DFT results

Crystal & Space group & Case & Theory & Remark & E_vac − EF [eV] \\
\hline
Ni2CuAl4 & Amm2, orthorhombic & (010) surface, 6.9 Å thick film & GGA-PBEsol & - & 4.2 \\
Pd5Se2 & C2/c, monoclinic & (001) surface, 13.6 Å thick film & r²SCAN & - & 5.0 \\
AgAs2 & P21/c & (001) surface, 3.9 Å film & GGA-PBEsol & doubtful & 4.9 \\
YRhPdIn & F-43m, cubic & (110) surface, 9.4 Å thick film & r²SCAN & - & 3.6 \\